First-principles data

Formula; Symmetry; Case; Functional; Remark; Work function Φ [eV]
L12 ytterbium trialuminide(311); -; d_slab = 7.6 Å; LDA; -; 3.69
cubic NiSeS(001); P213; d_slab = 5.7 Å; LDA; -; 5.13
tetragonal Pt4CoV5(110); P4/mmm; d_slab = 7.5 Å; r2SCAN; -; 4.79
MgHfZrZn; P4mm; (110) surface, 4.4 Å film; BLYP; -; 2.64
Nb5In; P4/mmm; (110) surface, 9.6 Å film; HSE06; -; 4.64
cubic IrBa2O6(110); Fm-3m; d_slab = 5.7 Å; PBEsol; -; 5.19
trigonal Al2NbZr3C2(11-20); P3m1; d_slab = 8.1 Å; r2SCAN; -; 2.97
cubic Zn2Ni6N(111); Fm-3m; d_slab = 4.2 Å; PBEsol; -; 5.31
tetragonal Al2AuZr2(100); P4/mbm; d_slab = 16.4 Å; r2SCAN; -; 3.78
InGa4Al; C2/m; (010) surface, 9.6 Å film; PBEsol; -; 4.31
InGeTe3; -; P replacing Te (PTe) in a sheet, 16.7% P-doped; HSE06; doubtful; 5.54
Ag3Sn; -; (0001) film, about 7 Å thick, with Bi for the outermost Sn; PBEsol+D3; doubtful; 4.37
tetragonal Zn2Rh3Mo(110); P4/mmm; d_slab = 6.0 Å; r2SCAN+rVV10; -; 4.81
monoclinic PtTaS2Se2; Cm; free-standing 2D crystal, 3-layer; LDA; doubtful; 5.01
YTe2; -; (100)-oriented film, thickness of about 11 Å, with substitution of the outermost Te by S; PBEsol; -; 5.72
Zr3Nb2N5; C2/m; (100) surface, 4.6 Å film; HSE06; -; 4.45